Simulation summary

Calculations on ZnPtAs (F-43m, #216) with PBEsol yield a bulk modulus of 135 GPa. Calculations on Hg6STe5 (C222, #21) with PBEsol yield a bulk modulus of 44 GPa.